1. 4H-SiC(0001), with one H on each top Si atom, reaction Si-H* + Hf(NMe2)4 → Si-NMe2* + HfH(NMe2)3 (Hf(NMe2)4 = tetrakis(dimethylamido)hafnium), 0.98 nm² cell: ωB97M-V//r²SCAN+rVV10 (remark: not checked against measurements; on the hexagonally stacked one of this polytype's two terraces) ΔE_rxn (separated reactants → separated products) 0.64 eV
2. H-covered GaN(0001), reaction Ga(CH3)3(g) + H* → Ga(CH3)2* + CH4(g) (exchange with a surface group; the molecule's C atom bonds to the surface group's H atom, and the rest of the molecule stays on the surface) at a surface Ga atom, H on three top atoms in four, 1.05 nm² cell: transition-state theory on RPBE//r²SCAN+rVV10 (remark: not checked against measurements; other bonds change too) log rate (base 10, s⁻¹ per free site) with the gas at 1 Torr as the initial state, at 700 °C -10.5, log rate (base 10, s⁻¹ per free site) with the gas at 1 Torr as the initial state, at 900 °C -8.6, log rate (base 10, s⁻¹ per free site) with the gas at 1 Torr as the initial state, at 1100 °C -7.3
3. Si(100) 2×1 with both atoms of every dimer bearing one H, etch step (*Si)2(*SiH)SiH + H(g) → (*Si)(*SiH)SiH2 + *Si• (H• breaking the Si-Si back bond), 1.18 nm² supercell: HSE06-D3(BJ)//r²SCAN+rVV10 (remark: not checked against measurements) ΔE from the separated reactants to the product -0.92 eV
4. CoCl2(10-14) facet, reaction Co* + 2 Cl* + Hacac(g) → Co vacancy + CoCl(acac)(g) + HCl(g) at a top Co atom (originally bonded to 5 Cl), 1.49 nm² supercell: rev-vdW-DF2//r²SCAN+rVV10 (remark: r2SCAN+rVV10 missed its lab check on which materials etch) overall reaction energy per atom removed 1.81 eV